Computed values

crystal; space group; case; method; remark; result
Cd3ZnS4; Pm; -; r2SCAN; -; "lattice parameter a 7.063 Å; cell length b 4.048 Å; lattice parameter c 13.52 Å"
In2GeSTe2; I4mm; -; MACE-MPA-0 (machine-learned potential); -; volume 27.9 Å³/atom
ScNi2; Fd-3m; Y substituting for Sc, 1 in 8; r2SCAN; doubtful: the average over energy may be far from the value at the Fermi level itself, and can even change the other way; density of states within about 0.4 eV of the Fermi energy 0.755 states/eV per atom
Ti5Ni3; P4/mmm, tetragonal; Mn_Ti center (14-fold site), on 1 of 20 sublattice sites; PBEsol; -; density of states within about 0.4 eV of the Fermi energy 1.074 states/eV per atom